Calculated properties

At the r2SCAN+D4 level, F₂I₂Ti (space group R3) shows a net spin moment of 0.0 μB/atom.

At the DFT (r2SCAN) level, AlAsMnO₃Sr₂ (space group P4/nmm) shows a net spin moment of 0.5 μB/atom.

At the r2SCAN+U level, O₆PbSrV₂ (space group I4mm) shows a net spin moment of 0.0 μB/atom.

According to r2SCAN+rVV10, layered LiO₂Rh has a net spin moment of 0.0 μB/atom.

At the vdW-DF3-opt2 level, SrPtO3 (space group Cmcm) shows a net spin moment of 0.0 μB/atom.

According to DFT (r2SCAN), Fe2Si3 (space group P-4c2) has a net spin moment of 0.0 μB/atom.

At the r2SCAN+rVV10 level, IrTe2 (space group Pa-3) shows a net spin moment of 0.0 μB/atom.

According to DFT-PBE, NaO₂Sb (space group Pca2₁) has a net spin moment of 0.0 μB/atom.

According to DFT-PBEsol, AcCu₂LaTe₄ (space group C2/m) has a net spin moment of 0.0 μB/atom.

According to r2SCAN+U, F₆MgV₂ (space group P3̄1m) has a net spin moment of 0.0 μB/atom.

According to r2SCAN+U, Co₂O₆Te (space group P4₂/mnm) has a net spin moment of 0.0 μB/atom.

At the DFT (r2SCAN) level, Ag₂ClCsTe (space group I4mm) shows a net spin moment of 0.0 μB/atom.

According to DFT-PBE, As₃Cs₂MoRe₂ (space group Amm2) has a net spin moment of 0.0 μB/atom.

At the DFT (r2SCAN) level, BaNiSi3 (space group I4mm) shows a net spin moment of 0.0 μB/atom.

At the DFT-PBE level, CaCs₂O₂ (space group Ibam) shows a net spin moment of 0.0 μB/atom.

According to r2SCAN+U, Cr2O3(AsO4) (space group P21) (remark: the magnetic order is undecided) has a net spin moment of 0.3 μB/atom.

At the r2SCAN+rVV10 level, AsF₄K (space group C2) shows a net spin moment of 0.0 μB/atom.

According to rev-vdW-DF2, montroydite (HgO) has a net spin moment of 0.0 μB/atom.

At the r2SCAN+rVV10 level, F₃PbTl (space group Pna2₁) shows a net spin moment of 0.0 μB/atom.

According to DFT (r2SCAN), AuGaLa (space group Pnma) has a net spin moment of 0.0 μB/atom.

At the r2SCAN+rVV10 level, Br₆Li₃Y (space group C2/m) shows a net spin moment of 0.0 μB/atom.

At the r2SCAN+U level, FeO₂Tl (space group R3̄c) shows a net spin moment of 0.0 μB/atom.

According to DFT-PBE, B₄Ir₃LaOs (space group P2) has a net spin moment of 0.0 μB/atom.

According to r2SCAN+rVV10, YZnPSe (space group P63mc) has a net spin moment of 0.0 μB/atom.